Computed values

formula & case & functional & remark & result \\
\hline
(101)-oriented α-cristobalite SiO$_2$ with 4.9 single surface silanol groups per square nanometer & etch step (*NH)Si(CH3)3 + HF(g) + H2O(g) → *NH2 + H2O(g) + SiF(CH3)3(g) (HF breaking the last Si-N back bond, with H2O as the proton's relay), periodic slab with a lateral area of 1.63 nm² & HSE06-D3(BJ)//r²SCAN+rVV10 with a ωB97M-V cluster correction & r2SCAN+rVV10 missed its lab check on barriers & E(TS) − E(adsorbed reactants) 0.77 eV; E$_{TS}$ (relative to separated reactants) -0.68 eV; backward barrier from the surface-bound products 0.95 eV \\
Ge(111), with one H on each top Ge atom & etch step (*Ge)GeHCl2 → *GeH + GeCl2(g) (GeCl2 leaving), 1.25 nm² cell & HSE06-D3(BJ)//r²SCAN+rVV10 with a ωB97M-V cluster correction & r2SCAN+rVV10 missed its lab check on barriers & reaction barrier 1.79 eV \\
H-terminated Si(100)-(2×1), one H per dimer atom & etch step (*Ge)(*Si)(*SiH)SiF + HF(g) + H2O(g) → (*Ge)(*Si)SiF2 + *SiH2 + H2O(g) (HF breaking the Si-Si dimer bond, with H2O as the proton's relay; Ge in place of one of the site's Si neighbours), lateral cell area of 1.18 nm² & RPBE//r²SCAN+rVV10 & r2SCAN+rVV10 missed its lab check on barriers & forward activation barrier starting from the adsorbed reactant 1.19 eV \\